amorphous Al28Si27K25B20 oxide was studied in r²SCAN+rVV10 (remark: a learned potential made the glass), where its bond length (mean) equals 2.129 Å and its formation energy per atom equals -2.87 eV per atom.